With MS-PBEl, we obtain for NbCu2 [Immm] a heat of formation of 0.10 eV/atom.

Calculations on Ag2 Ge1 S2 Te1 [Cmc21] (sheared by +4.5% between the [010] and [001] axes) with r2SCAN yield a strain energy Es of 2.178 meV/atom and a stress in shear of 0.613 GPa.

With r²SCAN+D3(BJ)-ATM, we obtain for Cs3 Cu1 F6 [P-1] (external pressure of 2 GPa) a V/N of 19.3 Å³/atom.

With PET-OMAD-S (machine-learned potential), we obtain for Al2 Pd1 [P-62m] a heat of formation of -0.64 eV/atom.

Calculations on C2 Zr3 [R-3m] with PBEsol yield a V/N of 15.3 Å³/atom.

Calculations on Co2 Mo1 W3 [Fmm2] (in the Nb3MoCo2 lattice) with r2SCAN yield a D(E) averaged from about 0.2 eV below to about 0.2 eV above EF of 0.907 states/eV per atom, a direction-averaged Drude plasma frequency of 3.387 eV and a bulk resistivity × MFP, directional mean of 11.98 10⁻¹⁶ Ω m².

Calculations on In2Ti2O7 [C2/m] (-1% biaxial strain in the (001) plane) with MACE-MPA-0 (machine-learned potential) (remark: without LO-TO splitting) yield a highest optical phonon frequency at Γ of 823 1/cm.

Calculations on As1 La1 Pd2 Sb1 [Cmcm] with r2SCAN yield a V/N of 21.4 Å³/atom.

With PBEsol, we obtain for Ag2HgSnS3Se [Cm] (+2% uniaxial strain along [010]) a theoretical E_gap of 0.00 eV.

With r2SCAN, we obtain for Hf1 Ru3 Zr2 [P4/mmm] ([001] axis strained uniaxially by -1.5%) a V/N of 17.0 Å³/atom.

With SevenNet-l3i5 (machine-learned potential), we obtain for Cd3Zn3S2Se4 [Cm] a min. optical phonon freq. at Γ (imag. as negative) of 37.37 1/cm.

Calculations on Mo3 O12 W1 [P1] with RS-DDH+SOC yield a theoretical E_gap of 3.26 eV.

With HSEsol+SOC, we obtain for Fr2 H3 Rb1 [I4/mmm] (-1% biaxial strain parallel to (100)) a theoretical E_gap of 2.83 eV.

With SevenNet-0+D3(BJ) (machine-learned potential), we obtain for LaSeCl [F-43m] a VRH shear modulus G of 10.22 GPa, a VRH Young's modulus of 29.03 GPa, a second-order elastic constant C11 of 103.5 GPa, a second-order elastic constant C12 of 39.54 GPa, a second-order elastic constant C44 of 3.55 GPa and a VRH Poisson's ratio of 0.420.

Calculations on Bi1 Na1 O6 Sc2 [R3] with PBEsol yield an effective mass of electrons of 0.66 m_0.

With r2SCAN, we obtain for Al4 Cu1 Mo1 [I4/mmm] a V/N of 17.5 Å³/atom.